Crystal & Symmetry & System & Method & Remark & Result \\
\hline
RbCaSb (1 0 0) surface & P4/nmm & 16.0 Å thin film & LAK & doubtful: it includes the strain energy of another functional's geometry & surface energy 0.46 J m-2 \\
NiIn$_6$Bi$_2$ & P-62m & - & r²SCAN & - & formation enthalpy 0.00 eV/atom \\